DFT results

| Crystal | Space group | System | Theory | Remark | Result |
|---|---|---|---|---|---|
| SnGeSe$_{3}$ | P$\bar{3}$1m, #162 | isolated sheet, 1 monolayer | vdW-DF3-opt2 | - | density of states within about 0.2 eV of the Fermi level 0.531 states/eV per atom |
| ordered Sr$_{0.5}$Ca$_{0.5}$Ga | - | (010)-cut slab, thickness ≈ 8 Å, indices referred to the ordered cell, Ba substituted for the outermost Ca | TM | - | density of states within about 0.2 eV of the Fermi level 0.844 states/eV per atom |
| Ta$_{4}$Rh | - | (110)-cut slab, ~10 Å slab cut parallel to {310} of the cubic parent structure, with Ti occupying the outermost Ta sites | TASK | - | density of states within about 0.2 eV of the Fermi level 0.920 states/eV per atom |
| Pb2CdSe2Te | Immm | - | PBEsol | - | density of states within about 0.2 eV of the Fermi level 0.071 states/eV per atom; shear modulus (Hill average) 22.00 GPa; Young's modulus (Hill average) 58.15 GPa; Poisson's ratio (Hill average) 0.321; longitudinal speed of sound in a polycrystal 3.217 km/s; transverse speed of sound in a polycrystal 1.650 km/s |
| NiAlP(110) | F$\bar{4}$3m, #216 | film 11.5 angstroms in thickness | LDA | - | density of states within about 0.2 eV of the Fermi level 0.203 states/eV per atom |
| V$_{3}$C(010) | Pnma, #62 | film 9.8 angstroms in thickness | r²SCAN+rVV10 | - | density of states within about 0.2 eV of the Fermi level 0.901 states/eV per atom |
| TiIrCuAl | F$\bar{4}$3m, #216 | - | vdW-DF-cx | - | density of states within about 0.2 eV of the Fermi level 0.816 states/eV per atom; mean Fermi velocity 2.796 10⁵ m/s |
| Hf$_{3}$Si(110) | I$\bar{4}$, #82 | film 7.6 angstroms in thickness | HSE06 | - | density of states within about 0.2 eV of the Fermi level 0.597 states/eV per atom |
| Ca3MnGa3Ge2 | - | (10-10) film, about 12 Å thick (on the ordered crystal's own axes), with Sr for the outermost Ca | r²SCAN | - | density of states within about 0.2 eV of the Fermi level 0.386 states/eV per atom; spin polarisation near the Fermi level -16.71 %; largest spin moment on one atom 3.928 μB |
| Bi2Te3-type In2Te3 | R-3m | sheet, 2 layers | LDA | - | density of states within about 0.2 eV of the Fermi level 0.445 states/eV per atom |
| ScPdP(10$\bar{1}$0) | P$\bar{6}$2m, #189 | film 5.7 angstroms in thickness | r²SCAN | - | density of states within about 0.2 eV of the Fermi level 0.466 states/eV per atom |
| Y$_{3}$PtGa$_{3}$Sn$_{2}$(10$\bar{1}$0) | P$\bar{6}$2m, #189 | film 12.5 angstroms in thickness | SG4 | doubtful | density of states within about 0.2 eV of the Fermi level 0.392 states/eV per atom |
| Cu$_{2}$In(001) | Cmcm, #63 | film 6.4 angstroms in thickness | BEEF-vdW | doubtful | density of states within about 0.2 eV of the Fermi level 0.505 states/eV per atom |
| FeIrB | Fdd2 | (100) surface, 8.4 Å film | r²SCAN | - | density of states within about 0.2 eV of the Fermi level 0.520 states/eV per atom; spin polarisation near the Fermi level -30.94 %; largest spin moment on one atom 3.129 μB |
| NbNi$_{3}$(0001) | P6$_{3}$/mmc, #194 | film 4.3 angstroms in thickness | HSE03 | - | density of states within about 0.2 eV of the Fermi level 0.409 states/eV per atom |
| Pd$_{2}$Ni | - | (001)-cut slab, ~12 Å slab cut parallel to {110} of the cubic parent structure, with Pt occupying the outermost Pd sites | LDA | - | density of states within about 0.2 eV of the Fermi level 1.820 states/eV per atom; spin polarisation near the Fermi level -59.31 %; largest spin moment on one atom 0.862 μB |